Simulation summary

Crystal  Symmetry  System  Method  Remark  Result
amorphous SiO2 surface with an OH density of 4.1 nm⁻²  -  reaction Ru(tmm)(CO)3 → Ru(tmm)(CO)2* + CO (Ru(tmm)(CO)3 = tricarbonyl(trimethylenemethane)ruthenium) at a full inhibitor layer of CF3COOH (bound by CF3COOH + OH* → C2O2F3* + H2O; 3.4 per nm²), supercell area of 1.45 nm²  r²SCAN+rVV10  an unconfirmed saddle; one patch of a glass that a learned potential made; the slab has a lower form  Bader atomic charge of the O atom taking part in the reaction, at the transition state -1.67 e; Bader atomic charge of the Ru atom taking part in the reaction, at the transition state 0.81 e; Bader atomic charge of the C atom taking part in the reaction, at the transition state 1.17 e
polar orthorhombic (Pca21) HfO2 with Ca on 6.25% of the cation sites and compensating vacancies on 3.12% of the O sites  -  (001) growth plane, +2% biaxial strain, disorder represented by a single quasi-random Hf30Ca2O62 supercell  HSE06 on r²SCAN+rVV10 geometries  not checked against measurements  calculated VBM–CBM gap (counting any defect levels) 5.11 eV
Ta(CH3)3Cl2* + SiH3* → Ta(CH3)3Cl* + SiH3Cl* on TaSi2(10-12) (Si termination)  -  -  rev-vdW-DF2  this method puts whole depositions too far uphill  Δ_rE for separately adsorbed species 0.38 eV
a-InGaZnO (In:Ga:Zn = 1:3:6)  -  hydroxyl's O at interstitial H (charge +1)  r²SCAN with half a core hole  such values missed their lab check; a learned potential made the glass; some sites aren't minima in HSE06; some sites include a lasting rearrangement of the glass  mean shift of the O K-edge absorption onset for the 3 sites coordinated by 1 Ga and 1 Zn, relative to the same atom in the defect-free structure 2.14 eV; mean shift of the O K-edge absorption onset for the 3 sites coordinated by 1 In and 2 Zn, relative to the same atom in the defect-free structure 1.79 eV; shift of the onset of the O K-edge absorption (relative to the same atom without the defect, mean over the 3 sites where it's bonded to 3 Zn) 1.98 eV; site-averaged oxygen K-edge X-ray absorption centroid shift (15 sites, each referenced to the same atom without the defect) 1.36 eV; O K-edge absorption centroid shift relative to the same atom without the defect, minimum over 15 sites 0.88 eV; O K-edge XAS center-of-mass shift relative to the same atom with no defect (top of the range over 15 sites) 1.62 eV
P21/c ZrO2 with 6.25% of the cations replaced by Ba, charge-balanced by O vacancies at 3.12% site concentration  -  lattice-matched to the polar phase's (001) plane under -2% biaxial strain, own minimum-energy orientation, cation disorder from a single Zr30Ba2O62 SQS  GGA-PBEsol  not checked against measurements  average low-frequency dielectric constant at constant strain 20.3; out-of-plane static dielectric constant (constant strain, long axis parallel to the film normal, twofold axis perpendicular to it) 17.7; ⟨ε_∞⟩ 5.31; lowest principal static dielectric constant at constant strain 17.2; intermediate principal low-frequency dielectric constant at constant strain, ionic plus electronic 21.5; largest principal static dielectric constant at fixed strain 22.0
molybdenum silicide (Mo3Si)  Pm-3n  oxygen trapped by the silicon vacancy  r²SCAN  not checked against measurements  log₁₀(N_vac/N_host) for a trapped O fraction of 0.5 at T = 100 °C -30.6; log₁₀(N_vac/N_host) for a trapped O fraction of 0.5 at T = 400 °C -17.3; log₁₀(N_vac/N_host) for a trapped O fraction of 0.5 at T = 800 °C -11.1
W at the Σ13 (31-40)[0001] symmetric tilt grain boundary in hcp Ru  -  one solute per 0.83 nm² of boundary area  GGA-PBEsol  only its sign in r2SCAN was checked against measurements  change in Griffith work of interfacial separation per solute atom (Rice-Wang, negative if embrittling), solute kept at the site where cleavage finds it 0.35 eV
beta-Ga2O3  C2/m  interstitial N  r²SCAN with HSE06 band edges  a lower state may be missing; a further charge may be stable  most positive thermodynamically stable charge state 3 e; lowest value of q among the stable charge states -1 e
the reactant complex of the gas-phase reaction CH3C(O)OH + SiH(NH2)3 → H2 + Si(NH2)3(OC(O)(CH3))  -  singlet; second reactant: a molecular model of a hydride on nitride; surface modeled: silicon nitride  ωB97M-V//ωB97X-D3(BJ)  not checked against measurements  H_rel (298 K, separated reactants as zero) -43.1 kJ/mol
amorphous-phase InGaZnO4  -  O atom (bonded to 2 In, 1 Ga and 1 Zn; 3.47 Å from the defect) at interstitial H (charge +1; as a hydroxyl; nearest metals Ga at 2.3 Å, In at 2.7 Å, In at 2.8 Å, Ga at 2.8 Å and In at 3.0 Å)  r²SCAN  not checked against measurements; a learned potential made the glass; without the cell's charged background, about 0.2 eV higher per unit of positive charge; with the core hole its sign may differ  initial-state O 1s core-level binding energy shift relative to the O average in the defect-free film 0.06 eV; initial-state O 1s core-level binding energy shift relative to the same atom in the defect-free structure 0.38 eV
amorphous Si3N4 with 4.3 NH2 and 4.3 NH per nm²  -  reaction [CH3O3S]* + Ru(tmm)(CO)3 → [CH3O3S]Ru(tmm)(CO)2* + CO (Ru(tmm)(CO)3 = tricarbonyl(trimethylenemethane)ruthenium) at a full inhibitor layer of methanesulfonic acid (bound by MeSO3H + NH2* → CH3SO3* + NH3; 3.4 per nm²), less one molecule per cell,, 1.16 nm² cell  optB88-vdW//r²SCAN+rVV10  not checked against measurements; its edge-sharing tetrahedra may be unusually reactive; one patch of a glass that a learned potential made; the slab has a lower form  ΔE, separated reactants → adsorbed products 0.59 eV; overall reaction energy, separated reactants to separated products 0.83 eV
bare W(110)  -  Cl atom (in Cl3Hf; bonded to Hf, and to W of the surface; one of 2 alike) of the adsorbed product of the step HfCl4 → HfCl3* + Cl*, coverage 0.88 per nm²  r²SCAN ΔSCF on r²SCAN+rVV10 geometries  not checked against measurements; the product may have lower forms  Cl 2p3/2 XPS chemical shift referenced to Cl bonded to Hf in the free HfCl4 molecule after addition of the adsorbate-free surface's work function -2.07 eV; ΔBE_initial(Cl 2p3/2) vs. Cl bonded to Hf in HfCl4(g), with Φ of the adsorbate-free surface added 0.54 eV; core-hole screening part of the Cl 2p3/2 CLS relative to Cl bonded to Hf in an isolated HfCl4 molecule, with the pre-adsorption surface work function added to the binding energy -2.61 eV